SnO2 (P42/mnm) with W on 4.17% of the Sn sites (1.1×10²¹ cm⁻³) (periodic array of neutral dopants, at the undoped r2SCAN lattice, no spin-orbit coupling) was studied in TASK on r²SCAN geometries (remark: not checked against measurements; dopant states pin the Fermi level, so the carrier count is an estimate), where its mean energy of the third-lowest majority-spin W d level in the conduction band (above the valence band edge) equals 4.06 eV, its bottom of the third-lowest majority-spin W d level in the conduction band (above the valence band edge) equals 4.04 eV, its top of the third-lowest majority-spin W d level in the conduction band (above the valence band edge) equals 4.12 eV, its filling of the third-lowest majority-spin W d level in the conduction band equals 0.0 % and its share on W of the third-lowest majority-spin W d level in the conduction band equals 72 %. Within DFT-r2SCAN, the Σ97 (978)[11-2] symmetric tilt grain boundary in bcc Ta (remark: this method missed its lab check; may depend on the cell's size) is found to have a grain boundary energy of 1.449 J/m² and an excess volume per area of 0.16 Å. wurtzite AlN with Ga on 4.17% of the cation sites and La on 4.17% of the cation sites (stress-free, one quasi-random Al44Ga2La2N48 cell, single domain) was studied in DFT-r2SCAN (remark: not checked against measurements), where its piezoelectric constant e33 equals 1.44 C/m², its piezoelectric constant e31 equals -0.55 C/m², its piezoelectric constant e15 equals -0.40 C/m² and its piezoelectric constant e31,f of a clamped film equals -0.97 C/m². Within harmonic transition-state theory on optB88-vdW//rev-vdW-DF2, loss of the cyclo-CCHCHCHCH ligand from Ir(cyclo-CCHCHCHCH)(CO)₂* to the Ir(211) surface, leaving Ir(CO)₂* (remark: the same calculation in rev-vdW-DF2 missed its lab check on barriers; no saddle, and the path may rise further) is found to have a log10 of the forward rate constant in s⁻¹ (200 °C) of 7.4, a log10 of the forward rate constant in s⁻¹ (300 °C) of 8.3, a log10 of the forward rate constant in s⁻¹ (400 °C) of 9.0 and a log10 of the backward rate constant in s⁻¹ (300 °C, per site at unit coverages) of 9.0.